Formula, Symmetry, System, Theory, Result
SrCuH₄ (strontium copper hydride), "I4/mcm, #140", -, LDA, density of states within about 0.4 eV of the Fermi energy 0.300 states/eV per atom
HfTa₂VO₈ (hafnium tantalum vanadium oxide), "C222, #21", at 12 GPa, LDA, density of states within about 0.4 eV of the Fermi energy 0.326 states/eV per atom; spin polarisation in the vicinity of the Fermi level 78.59 %; largest single-site spin moment (m_max) 1.707 Bohr magnetons